Y4TiO4Se4 in C2/m, (20-1) surface, ending in Se over Y; DFT (r2SCAN); surface formation energy 0.49 J/m²
9R-CsNiF3, (10-11)-oriented surface, terminated by a half-occupied layer of CsF, with Cs beneath; r²SCAN+U; surface formation energy 0.33 J/m²
AlGeO3 in P-31m, (11-20)-oriented surface, terminated by 2 O, with O beneath; DFT (r2SCAN); surface formation energy 1.62 J/m²
K2MnF6 in P63mc, (10-10) surface, ending in half a plane of K over F; r²SCAN+U; surface formation energy 0.29 J/m²
A7 Sb, (10-11)-oriented surface, Sb-terminated, with Sb beneath; r²SCAN+rVV10; surface formation energy 0.58 J/m²
MnSn(BO3)2 in R-3, (01-12) surface, ending in half a plane of O over half a plane of B2O2, half a plane of O and MnSn; r²SCAN+U; surface formation energy 0.96 J/m²
cubic Laves phase ScCo2, (1 0 0)-oriented surface, terminated by a half-occupied layer of Sc, with 2 Co beneath; DFT (r2SCAN); surface formation energy 2.19 J/m²
Ba9La2S12 in C2/m, (1 0 1)-oriented surface, terminated by 2 S, with Ba9La2S8 beneath; r²SCAN+rVV10; surface formation energy 0.47 J/m²
SrCu2As2 in I4/mmm, (1 0 3)-oriented surface, Cu-terminated, with As beneath; DFT (r2SCAN); surface formation energy 0.40 J/m²
ScPt2Sn in Fm-3m, (1 0 0)-oriented surface, terminated by a half-occupied layer of Pt, with ScSn beneath; DFT (r2SCAN); surface formation energy 1.27 J/m²
C16H12CdN10S2 in P-1, (0 1 1)-oriented surface, H-terminated, with CH beneath; r²SCAN+rVV10; surface formation energy 0.16 J/m²
Ti2Ni2GaSb in I-42d, (0 0 1)-oriented surface, terminated by a half-occupied layer of Ni, with Ti beneath; DFT (r2SCAN); surface formation energy 2.17 J/m²
URhIn in P-62m, (10-10)-oriented surface, terminated by a half-occupied layer of URhIn, with In beneath; DFT (r2SCAN); surface formation energy 1.28 J/m²
BiOSe in I4/mmm, (1 1 2)-oriented surface, Bi-terminated, with Se beneath; DFT (r2SCAN); surface formation energy 0.38 J/m²
ZrSnBi in P4/nmm, (0 0 1)-oriented surface, Bi-terminated, with Zr beneath; r²SCAN+rVV10; surface formation energy 0.83 J/m²
Sr3BCNCl2 in Pnma, (1 0 1)-oriented surface, terminated by a half-occupied layer of Sr, with C, a half-occupied layer of Sr and Cl beneath; DFT (r2SCAN); surface formation energy 0.57 J/m²
4H-Ge, (0001)-oriented surface, Ge-terminated, with Ge, pattern: 2 of 2 that end so beneath; DFT (r2SCAN); surface formation energy 1.39 J/m²; vs experimental value: Ge (Fd-3m): surface energy 1.06 J/m² ({111} implied)
Sc4Ni2IrCu in R-3m, (10-11)-oriented surface, terminated by a half-occupied layer of Cu, with Sc beneath; DFT (r2SCAN); surface formation energy 1.71 J/m²
La3Pt4 in R-3, (10-11) surface, ending in half a plane of Pt over Pt and La; DFT (r2SCAN); surface formation energy 1.16 J/m²
beta-SrHfS3, (1 0 0)-oriented surface, terminated by 2 S, with Sr beneath; DFT (r2SCAN); surface formation energy 0.66 J/m²
MnCoP in Pnma, (2 1 0)-oriented surface, P-terminated, with Mn beneath; DFT (r2SCAN); surface formation energy 1.63 J/m²
SrSb2 in P21/m, (1 0 -2)-oriented surface, Sb-terminated, with SrSb beneath; r²SCAN+rVV10; surface formation energy 0.53 J/m²
Al6Ge5 in R-3c, (0001) surface, ending in Ge over 3 Al; DFT (r2SCAN); surface formation energy 0.87 J/m²
rhombohedral K2Sn2O3, (01-12)-oriented surface, terminated by a half-occupied layer of K2O, with Sn2O2 beneath; DFT (r2SCAN); surface formation energy 0.59 J/m²